Calculated properties

We ran r2SCAN+D3(BJ) on Bi<sub>2</sub>Y<sub>2</sub>Se<sub>3</sub>Te<sub>3</sub> (Cm) and found that its hole mass (harmonic mean over directions) is 0.650 m_e.

We ran WC on Ru2Ge3 (P-3m1) (remark: doubtful: it includes the strain energy of another functional's geometry) and found that its formation energy is -0.1 eV per atom.